Simulation summary

formula; functional; remark; result
reaction Hf(MeCp)2* → Hf(cyclo[C(CH2)CHCHCHCH])(MeCp)* + H* on Hf/N-terminated HfN(100); rev-vdW-DF2; "this method missed its lab check; the barrier may be too low, as DFT didn't follow the whole path"; Ea from the adsorbed reactant 0.59 eV
reaction Al(CH3)2(Cp)* → Al(CH3)(Cp)* + CH3* on Al/Cu-terminated θ-CuAl2(101); harmonic transition-state theory on optB88-vdW//rev-vdW-DF2; the same calculation in rev-vdW-DF2 missed its lab check on barriers; "log10 kf(200 °C) in s⁻¹ 9.8; log10 kf(300 °C) in s⁻¹ 10.3; log10 kf(400 °C) in s⁻¹ 10.6; log10 kb (s⁻¹ per site, unit coverages) at 300 °C 9.5; log10 of the reaction probability per gas-surface collision at 300 °C 0.0"